DFT results

TPSS gives Ir₇Zr₄Ge₆ (space group #229) (in the Zr₄Co₇Ge₆ lattice) a near-Fermi-level density of states (DOS, window half-width ≈ 0.4 eV) of 0.249 states/eV per atom. HSE06 gives PdRu₃Zr₈ (space group #123) (in the Ti₈Ru₃Pd lattice) a near-Fermi-level density of states (DOS, window half-width ≈ 0.4 eV) of 0.510 states/eV per atom. BEEF-vdW predicts that La12PdAuIn4 (space group P-62m) (-1.5% biaxial strain in the (0001) plane) has a near-Fermi-level density of states (DOS, window half-width ≈ 0.4 eV) of 1.445 states/eV per atom, a ΔE vs. the undeformed cell of 1.424 meV per atom and an average of the two in-plane principal stresses (tension taken as positive) of -0.659 GPa. LDA predicts that Cu₆GeO₈ (space group #225) (P = 6 GPa) has a near-Fermi-level density of states (DOS, window half-width ≈ 0.4 eV) of 0.422 states/eV per atom. HSE12s predicts that Hf3NbO8 (space group Cmmm) (remark: doubtful: a missing or small moment may come from starting with too little spin, or none) has a near-Fermi-level density of states (DOS, window half-width ≈ 0.4 eV) of 0.234 states/eV per atom. r²SCAN gives Al₄CuIr₃ (space group #139) (ordered, space group I4/mmm, 50% unlike pairs) a near-Fermi-level density of states (DOS, window half-width ≈ 0.4 eV) of 0.240 states/eV per atom and a configurational energy (P4/mmm ordering taken as zero) of -1.753 meV per atom. WC gives RuPtNi4Si6 (space group Pmm2) a near-Fermi-level density of states (DOS, window half-width ≈ 0.4 eV) of 0.254 states/eV per atom. PBEsol predicts that BaV5O8 (space group P4/m) (on the lattice of BaNb5O8) has a near-Fermi-level density of states (DOS, window half-width ≈ 0.4 eV) of 0.376 states/eV per atom. vdW-DF2 gives BeTl2GeTe4 (space group I-42m) (I-42m order with 33% unlike pairs) a near-Fermi-level density of states (DOS, window half-width ≈ 0.4 eV) of 0.323 states/eV per atom. LDA predicts that Ag₃GeS₄ (space group #31) has a near-Fermi-level density of states (DOS, window half-width ≈ 0.4 eV) of 0.595 states/eV per atom. r²SCAN predicts that Pd₅Ni₅V₂ (space group #47) has a near-Fermi-level density of states (DOS, window half-width ≈ 0.4 eV) of 1.060 states/eV per atom. HSE03 gives GaIn₂PtZr₄ (space group #107) a near-Fermi-level density of states (DOS, window half-width ≈ 0.4 eV) of 0.590 states/eV per atom. HSE06 gives SnHgAs₂ (space group #8) (remark: doubtful) a near-Fermi-level density of states (DOS, window half-width ≈ 0.4 eV) of 0.120 states/eV per atom. r²SCAN gives Ni₃GeS₄ (space group #7) a near-Fermi-level density of states (DOS, window half-width ≈ 0.4 eV) of 0.607 states/eV per atom and a configurational energy (I4̄2m ordering taken as zero) of 23.60 meV per atom. HSE06 gives rhombohedral B₁₃C₂ a near-Fermi-level density of states (DOS, window half-width ≈ 0.4 eV) of 0.173 states/eV per atom. r²SCAN predicts that Au₃CuNi₈ (space group #187) has a near-Fermi-level density of states (DOS, window half-width ≈ 0.4 eV) of 1.161 states/eV per atom, a spin polarization P close to the Fermi level of -68.90 % and a largest local spin magnetic moment μ_spin of 0.706 Bohr magnetons. LDA+U gives GaNiMgO₄ (space group #74) a near-Fermi-level density of states (DOS, window half-width ≈ 0.4 eV) of 0.114 states/eV per atom, a spin polarization P close to the Fermi level of 99.48 % and a largest local spin magnetic moment μ_spin of 1.194 Bohr magnetons. HSE06 predicts that Ag12In3Au (space group Fmm2) (remark: doubtful: the average over energy may be far from the value at the Fermi level itself, and can even change the other way) has a near-Fermi-level density of states (DOS, window half-width ≈ 0.4 eV) of 0.250 states/eV per atom. r²SCAN gives Cu₅Ir₃Ti₈ (space group #99) a near-Fermi-level density of states (DOS, window half-width ≈ 0.4 eV) of 0.835 states/eV per atom. HISS gives Nb3AlN2 (space group P63/mmc) (-1% biaxial strain in the (0001) plane) a near-Fermi-level density of states (DOS, window half-width ≈ 0.4 eV) of 0.490 states/eV per atom, a ΔE vs. the undeformed cell of 2.655 meV per atom and an average of the two in-plane principal stresses (tension taken as positive) of -2.895 GPa. PBEsol predicts that CuPt₁₂Mn₃ (space group #123) has a near-Fermi-level density of states (DOS, window half-width ≈ 0.4 eV) of 0.886 states/eV per atom, a spin polarization P close to the Fermi level of 22.59 %, a Voigt–Reuss–Hill shear modulus of 99.95 GPa, a Young's modulus (Voigt–Reuss–Hill average) of 264.9 GPa, a C11 of 345.6 GPa and a C12 of 207.9 GPa. PBEsol predicts that Ga₂In₃Na₃N₆ (space group #174) has a near-Fermi-level density of states (DOS, window half-width ≈ 0.4 eV) of 0.482 states/eV per atom. HISS gives Sc₅Ge₃ (space group #193) a near-Fermi-level density of states (DOS, window half-width ≈ 0.4 eV) of 0.396 states/eV per atom. r2SCAN+rVV10 predicts that NiPd₂RuSi₄ (space group #6) has a near-Fermi-level density of states (DOS, window half-width ≈ 0.4 eV) of 0.253 states/eV per atom. r²SCAN gives InAlCu₄Sc₆ (space group #47) a near-Fermi-level density of states (DOS, window half-width ≈ 0.4 eV) of 0.685 states/eV per atom and a configurational energy (I4/mmm ordering taken as zero) of -1.630 meV per atom. OFR2 gives Ag2AsF8 (space group C2/m) (on the lattice of Ag2SbF8) a near-Fermi-level density of states (DOS, window half-width ≈ 0.4 eV) of 0.270 states/eV per atom. HSE06+D3(BJ) gives NbW₃S₂Se₄Te₂ (space group #156) a near-Fermi-level density of states (DOS, window half-width ≈ 0.4 eV) of 0.254 states/eV per atom. HSE06 predicts that Ni₂ZrMg (space group #131) has a near-Fermi-level density of states (DOS, window half-width ≈ 0.4 eV) of 0.484 states/eV per atom. TM predicts that PtCr₂WC (space group #123) has a near-Fermi-level density of states (DOS, window half-width ≈ 0.4 eV) of 0.797 states/eV per atom and a largest local spin magnetic moment μ_spin of 1.315 Bohr magnetons. LDA gives Bi₂HgAgSr₂ (space group #156) ((0001) biaxial strain, ε = +1.5%) a near-Fermi-level density of states (DOS, window half-width ≈ 0.4 eV) of 0.286 states/eV per atom. revTPSS predicts that In₂Se (space group #58) (P = 8 GPa) has a near-Fermi-level density of states (DOS, window half-width ≈ 0.4 eV) of 0.286 states/eV per atom. PBEsol predicts that Pd₂As (space group #36) ((001) biaxial strain, ε = -1.2%) has a near-Fermi-level density of states (DOS, window half-width ≈ 0.4 eV) of 0.356 states/eV per atom, a ΔE vs. the undeformed cell of 2.357 meV per atom and an average of the two in-plane principal stresses (tension taken as positive) of -2.115 GPa.